Calculated properties

compound; experiment; functional; remark; result
Sn(100)/In2O3(110) (bixbyite type) stack; -; r²SCAN+rVV10; this method failed a lab check: a work of adhesion's change between two substrates; "work of separation 1.02 J/m^2; Wad (capped at 2γ_metal) 1.02 J/m^2; contact angle θ 44 degrees"
cubic SiGe(110) covered by orthorhombic CsO(011); -; r²SCAN+rVV10; -; "work of separation 0.44 J/m^2; closest atomic contact across the interface 3.76 angstrom; interface dipole barrier -3.30 eV"
CoAl(110) on W-ended WC(0001) (tungsten carbide structure); -; r²SCAN+rVV10; -; "work of separation 4.77 J/m^2; Wad (capped at 2γ_metal) 4.77 J/m^2; contact angle θ 38 degrees; interfacial separation 2.22 angstrom"
Cu(001)/anti-CdI2-structured Nb2C(01−11) stack; -; r²SCAN+rVV10; -; "work of separation 3.36 J/m^2; Wad (capped at 2γ_metal) 3.36 J/m^2; contact angle θ 49 degrees; interfacial separation 1.99 angstrom"
hexagonal CaAgAs(10-10) on orthorhombic GeS(100); -; r²SCAN+rVV10 with HSE06 band edges; -; valence band step from GeS to CaAgAs 1.14 eV
C2/m TaAs2(20-1) on P-3m1 BaMg2P2(10-11); -; r²SCAN+rVV10 with HSE06 band edges; this method failed a lab check: a barrier's change between two metals on one substrate; "Ec − EF at the interface 0.94 eV; EF − Ev at the interface 0.82 eV"
PtAl2 on a Ge(111) substrate; -; r²SCAN with HSE06 band edges; this method failed its lab check; "Ec − EF at the interface 0.68 eV; EF − Ev at the interface -0.02 eV"
Cu(111)/valentinite-structured Sb2O3(100) stack; -; r²SCAN+rVV10 with HSE06 band edges; -; Ec − EF at the interface 1.20 eV
tetragonal AuI(001) covered by orthorhombic OsAs2(101); -; r²SCAN+rVV10; -; "work of separation 0.39 J/m^2; closest atomic contact across the interface 3.14 angstrom; interface dipole barrier 0.57 eV"
Ru2Si on a Si(001) substrate, with Mg segregated at the interface; -; r²SCAN with HSE06 band edges; this method failed its lab check; "Ec − EF at the interface 0.61 eV; EF − Ev at the interface 0.51 eV"
WTe2 on Mo0.75W0.25Te2; -; HSE06 with r²SCAN's spin-orbit shift; -; "calculated Eg(Mo0.75W0.25Te2) 1.328 eV; calculated Eg(WTe2) 1.139 eV"
orthorhombic GeSe(100) covered by orthorhombic Ag3Sn(001); -; r²SCAN+rVV10; -; "closest atomic contact across the interface 2.74 angstrom; interface dipole barrier 0.15 eV"
Ir(001)/Ti-terminated aluminium diboride-structured TiB2(0001) stack; -; r²SCAN+rVV10; -; "work of separation 7.39 J/m^2; Wad (capped at 2γ_metal) 7.11 J/m^2; contact angle θ 0 degrees; interfacial separation 2.08 angstrom"
a-Nb0.7Zr0.3O2.35–GaN interface; -; r²SCAN with hybrid band edges; a learned potential made the glass; ΔEv (barrier for holes from GaN into Nb0.7Zr0.3O2.35) 1.255 eV
In0.3125Al0.6875As0.25P0.75/GaAs heterojunction on a (001) GaAs substrate; -; HSE06+SOC; -; "conduction band step from In0.3125Al0.6875As0.25P0.75 to GaAs -0.082 eV; valence band step from GaAs to In0.3125Al0.6875As0.25P0.75 -0.671 eV; calculated Eg(In0.3125Al0.6875As0.25P0.75) 2.057 eV; calculated Eg(GaAs) 1.304 eV"
a-Tm2O3–single-layer WS2 interface; -; dielectric-dependent PBE0; "a learned potential made the glass; this method failed its lab check; 4f levels left out"; calculated dielectric film band gap (Eg) 5.656 eV
amorphous Ti0.8Mg0.2O1.8 on GaN; -; r²SCAN with hybrid band edges; a learned potential made the glass; ΔEv (barrier for holes from GaN into Ti0.8Mg0.2O1.8) 1.072 eV
CuGa2 on Si(001); -; DFT-r2SCAN; -; interfacial energy 0.89 J/m^2
orthorhombic ZnSb(010) on hexagonal Ba4Ta2O9(10-10); -; r²SCAN+rVV10 with HSE06 band edges; -; "valence band step from Ba4Ta2O9 to ZnSb 1.77 eV; conduction band step from Ba4Ta2O9 to ZnSb -3.16 eV"
TiAl on a F-terminated diamond(111) substrate; -; DFT-r2SCAN; -; interfacial energy -4.02 J/m^2
WSSe/PtTeS heterobilayer; -; r²SCAN+rVV10; unreliable, as it has next to no gap; "interface binding energy 16.84 meV/Å²; interlayer spacing 3.324 angstrom; interfacial dipole step ΔV -0.335 eV"
YSb on a BP(110) substrate; -; DFT-r2SCAN; -; interfacial energy 1.69 J/m^2
P-6m2 WN(10-12) on P-3m1 CaMg2Sb2(0001); -; r²SCAN+rVV10; -; "closest atomic contact across the interface 2.06 angstrom; interface dipole barrier 1.58 eV"
orthorhombic PtGe2(110)/orthorhombic NiFe2O4(100) [spinel (110)] stack; -; r²SCAN+rVV10 with HSE06 band edges; this method failed a lab check: a barrier's change between two metals on one substrate; "Ec − EF at the interface 0.79 eV; EF − Ev at the interface 1.72 eV"
Mo2S3 on β-Ga2O3(001); -; r²SCAN with HSE06 band edges; this method failed its lab check; "Ec − EF at the interface 0.41 eV; EF − Ev at the interface 3.77 eV"
monoclinic Nb2O5(100) covered by bct In(101); -; r²SCAN+rVV10; this method failed a lab check: work of separation; work of separation 0.55 J/m^2
Pm-3m TlCl(110) on P42/m PdS(110); -; r²SCAN+rVV10 with HSE06 band edges; -; "valence band step from PdS to TlCl 0.28 eV; conduction band step from PdS to TlCl 1.66 eV"
α-W(110)/cubic ZnSe(110) stack; -; r²SCAN+rVV10 with HSE06 band edges; this method failed a lab check: a barrier's change between two metals on one substrate; "Ec − EF at the interface 0.24 eV; EF − Ev at the interface 2.10 eV"
MoSi2 on a H-terminated diamond(110) substrate; -; r²SCAN with HSE06 band edges; this method failed its lab check; "Ec − EF at the interface 4.90 eV; EF − Ev at the interface 0.39 eV"
amorphous Ta0.8Sc0.2O1.97N0.22 on 4H-SiC; -; DFT-r2SCAN; a learned potential made the glass; "volumetric mass density of the gate dielectric 6.747 g cm⁻³; optical dielectric constant of the insulator 4.336"
Al(111)/SiC(110) (zinc blende type) stack; "Al on SiC: Schottky barrier for electrons 1.3 eV (300 K, n-type; average where reported values spread)"; r²SCAN+rVV10 with HSE06 band edges; -; Ec − EF at the interface 0.61 eV
HfSeS/Mo0.75W0.25S2 heterobilayer; -; r²SCAN+rVV10 with HSE06 band edges; this method failed a lab check: barrier for holes; valence band step from HfSeS to Mo0.75W0.25S2 -0.034 eV